First-principles data

r²SCAN gives K2Sn2Se5S (space group P1) a conduction-band effective mass of 0.57 m₀.
r²SCAN gives Ti3Rh2CoAl3 (space group P-62m) a volume of 14.6 Å^3/atom.